DFT results

rev-vdW-DF2 run on SiH2Cl2 adsorbed on the bare (100) facet of Ni, molecular adsorption, coverage 1.04 nm⁻² (remark: at best metastable, as a reacted form is lower in r2SCAN+rVV10) finished: shortest bond from adsorbate Cl to surface Ni = 2.50 Å
rev-vdW-DF2 run on SiCl3 on Ni-terminated δ-Ni2Si(100) (b < a < c setting) with 7.6 O nm⁻² preadsorbed, 1.05 nm² surface supercell (remark: the surface itself rearranges; the layer rearranges into a higher form than its reference, and a lower one may exist; the layer has a lower arrangement that the search missed; may include a further rebuilding of the surface) finished: shortest bond from adsorbate Cl to surface Ni = 2.27 Å, shortest bond from adsorbate Si to surface Ni = 2.25 Å, longest Cl-Si bond length within the adsorbate = 2.17 Å